According to GGA-PBEsol, lead replacing germanium in Ti5Ge3 in No. 193 (1 in 12) has a mean density of states in a window of roughly ±0.4 eV centred on E_F of 0.764 states/eV per atom.

At the TM level, Y2SiS in I41/amd shows a mean density of states in a window of roughly ±0.4 eV centred on E_F of 0.244 states/eV per atom.